First-principles data

the gas-phase ion-pair formation e⁻ + TaF3(NH2) → TaF3⁺ + NH2⁻ + e⁻ by CCSD(T)//ωB97X-D3(BJ) (remark: not checked against measurements) → thermochemical threshold energy at 0 K 11.15 eV
the gas-phase dissociative ionization e⁻ + SeH(SiH3) → Se(SiH3)⁺ + H + 2 e⁻ by PBE0-D3(BJ)//ωB97X-D3(BJ) (remark: not checked against measurements) → thermochemical threshold energy at 0 K 12.26 eV
gas-phase dissociative electron attachment e⁻ + WOCl4(SMe2) → WOCl4⁻ + Me2S by r2SCAN-D4//ωB97X-D3(BJ) (remark: not checked against measurements) → thermochemical threshold energy at 0 K -2.68 eV
the gas-phase ion-pair formation e⁻ + Pt(CO)2(PF3) → Pt(CO)2⁺ + PF3⁻ + e⁻ by r2SCAN-D4//ωB97X-D3(BJ) (remark: not checked against measurements) → thermochemical threshold energy at 0 K 10.67 eV